First-principles data

We ran DFT (r2SCAN) on Ti6In2CN (space group Fm-3m) and found that its DOS near EF (about ±0.4 eV) is 0.900 states/eV per atom, its isotropic shear modulus μ (Hill approximation) is 65.39 GPa, its Young's modulus (Voigt–Reuss–Hill average) is 172.7 GPa, its highest Γ-point phonon frequency of the simulation cell is 623.8 cm⁻¹, its enthalpy of mixing ΔH_mix from the Pm-3m end members Ti3InN and Ti3InC is -4.787 meV per atom and its Hill-averaged Poisson ratio is 0.321.

We ran MS-PBEl on L10 PtCd and found that its DOS near EF (about ±0.4 eV) is 0.277 states/eV per atom.

We ran HISS on Co3GdB2 (space group P6/mmm, no. 191) and found that its DOS near EF (about ±0.4 eV) is 0.152 states/eV per atom, its degree of spin polarisation around EF is 11.28 % and its maximum spin magnetic moment on a single atom is 7.145 μB.

When Bi2O2Te (space group I4/mmm) is calculated with DFT (LDA), the DOS near EF (about ±0.4 eV) is 0.075 states/eV per atom.

We ran DFT (LDA) on Rh10ScZr (space group C2/m, no. 12) (uniaxial [100] strain of -2.25%) and found that its DOS near EF (about ±0.4 eV) is 1.098 states/eV per atom, its elastic strain energy is 5.231 meV per atom and its longitudinal stress in uniaxial tension (+) or compression (−) is -5.359 GPa.

We ran DFT (LDA) on Rh5Zn (space group P4/mmm) and found that its DOS near EF (about ±0.4 eV) is 1.250 states/eV per atom.

We ran r²SCAN+rVV10 on Zn2Ni3W (space group P4/mmm, no. 123) and found that its DOS near EF (about ±0.4 eV) is 0.509 states/eV per atom.

We ran DFT (PBEsol) on CrTiAs2 (space group P-3m1) and found that its DOS near EF (about ±0.4 eV) is 0.613 states/eV per atom, its highest Γ-point phonon frequency of the simulation cell is 307.4 cm⁻¹ and its maximum spin magnetic moment on a single atom is 2.375 μB.

When Hf2ScLuGe8 (space group Cm, no. 8) is calculated with DFT (r2SCAN), the DOS near EF (about ±0.4 eV) is 0.274 states/eV per atom, the highest Γ-point phonon frequency of the simulation cell is 255.3 cm⁻¹ and the enthalpy of mixing ΔH_mix from the Amm2 end members ScHfGe4 and LuHfGe4 is 2.827 meV per atom.

We ran r²SCAN+SOC on CdPd2V (space group Cmmm, no. 65) and found that its DOS near EF (about ±0.4 eV) is 0.737 states/eV per atom.

When MgZn3Zr4Rh4 (space group I4mm) is calculated with optB86b-vdW, the DOS near EF (about ±0.4 eV) is 0.637 states/eV per atom.

When Rh4Ni (space group C2/m) is calculated with hybrid DFT (HSE06), the DOS near EF (about ±0.4 eV) is 0.765 states/eV per atom, the degree of spin polarisation around EF is 2.21 % and the maximum spin magnetic moment on a single atom is 1.297 μB.

We ran DFT (PBEsol) on LaYBi2 (space group C2/m) and found that its DOS near EF (about ±0.4 eV) is 0.190 states/eV per atom.

We ran DFT (r2SCAN) on ordered TiW0.25Mo0.75C (space group R3m, no. 160) and found that its DOS near EF (about ±0.4 eV) is 0.675 states/eV per atom.

We ran DFT (PBEsol) on ordered Mg2.5Cd0.5Pt2Au (space group I4/mmm, no. 139) (15 GPa) (remark: doubtful) and found that its DOS near EF (about ±0.4 eV) is 0.225 states/eV per atom.

When Ti2Mo2Se5Te3 (space group P3m1) (+1% biaxial strain in the (0001) plane) is calculated with rVV10, the DOS near EF (about ±0.4 eV) is 0.414 states/eV per atom, the elastic strain energy is 1.677 meV per atom and the average in-plane stress (tensile positive) is 1.235 GPa.

When Mo2CrLi3O6 (space group C2/m, no. 12) is calculated with PBEsol+SOC (remark: not the ground state), the DOS near EF (about ±0.4 eV) is 0.223 states/eV per atom, the maximum spin magnetic moment on a single atom is 2.123 μB and the magnitude of the largest atomic orbital magnetic moment is 0.026 μB.

When Ta2WB6 (space group R-3m) is calculated with r²SCAN+rVV10, the DOS near EF (about ±0.4 eV) is 0.341 states/eV per atom.

We ran DFT (PBEsol) on Y6Ge3Se2S (space group C2/m) (-0.75% biaxial strain in the (001) plane) and found that its DOS near EF (about ±0.4 eV) is 0.298 states/eV per atom, its elastic strain energy is 1.047 meV per atom and its average in-plane stress (tensile positive) is -0.897 GPa.

When GeSi4C (space group Cm, no. 8) is calculated with GFN1-xTB (tight binding), the DOS near EF (about ±0.4 eV) is 0.142 states/eV per atom.

We ran vdW-DF-cx on ZnAu2CdBa (space group F222, no. 22) (remark: doubtful) and found that its DOS near EF (about ±0.4 eV) is 0.459 states/eV per atom.

When Au2MoTa3 (space group Amm2, no. 38) is calculated with DFT (PBEsol), the DOS near EF (about ±0.4 eV) is 0.646 states/eV per atom, the isotropic shear modulus μ (Hill approximation) is 64.90 GPa, the Young's modulus (Voigt–Reuss–Hill average) is 177.2 GPa, the highest Γ-point phonon frequency of the simulation cell is 202.1 cm⁻¹, the Hill-averaged Poisson ratio is 0.365 and the longitudinal wave velocity of the polycrystalline aggregate is 4.244 km/s.

We ran r²SCAN+rVV10 on RhNiMgIn (space group Pmmm) and found that its DOS near EF (about ±0.4 eV) is 0.345 states/eV per atom.

We ran WC on HfSe (space group P63/mmc, no. 194) and found that its DOS near EF (about ±0.4 eV) is 0.325 states/eV per atom.

When TaCo3 (space group Fmmm) is calculated with DFT (r2SCAN), the DOS near EF (about ±0.4 eV) is 0.866 states/eV per atom, the degree of spin polarisation around EF is -65.18 %, the highest Γ-point phonon frequency of the simulation cell is 259.3 cm⁻¹ and the maximum spin magnetic moment on a single atom is 1.265 μB.

We ran DFT (PBEsol) on Co2MnFe (space group P4/mmm) and found that its DOS near EF (about ±0.4 eV) is 0.686 states/eV per atom, its degree of spin polarisation around EF is 33.65 %, its highest Γ-point phonon frequency of the simulation cell is 327.0 cm⁻¹ and its maximum spin magnetic moment on a single atom is 2.836 μB.

We ran hybrid DFT (HSE06) on GaIr3YGd (space group R3m, no. 160) and found that its DOS near EF (about ±0.4 eV) is 0.415 states/eV per atom, its degree of spin polarisation around EF is 4.39 %, its maximum spin magnetic moment on a single atom is 7.101 μB and its enthalpy of mixing ΔH_mix from the R-3m end members Y2Ir3Ga and Gd2Ir3Ga is 1.496 meV per atom.

We ran DFT (r2SCAN) on Zr3Ru4Ge (space group Im-3m, no. 229) and found that its DOS near EF (about ±0.4 eV) is 0.200 states/eV per atom, its highest Γ-point phonon frequency of the simulation cell is 254.7 cm⁻¹ and its enthalpy of mixing ΔH_mix from the Pm-3m end members RuGe and RuZr is -66.73 meV per atom.

We ran SCAN+rVV10 on Ba2Y2LiAg3 (space group I4mm) (remark: doubtful: the cell isn't fully relaxed) and found that its DOS near EF (about ±0.4 eV) is 0.809 states/eV per atom.

When Ta5Ge (space group P2/m) is calculated with DFT (PBEsol), the DOS near EF (about ±0.4 eV) is 0.803 states/eV per atom.

We ran DFT (r2SCAN) on Al4In2N5P (space group P3m1, no. 156) (in the unit cell of Ga2Al4N5P) and found that its DOS near EF (about ±0.4 eV) is 0.046 states/eV per atom.

When WLuO4 (space group P2/c, no. 13) (5 GPa) is calculated with hybrid DFT (HSE06) (remark: doubtful: the run may have ended in a false, metastable or unconverged electronic or spin state), the DOS near EF (about ±0.4 eV) is 0.219 states/eV per atom.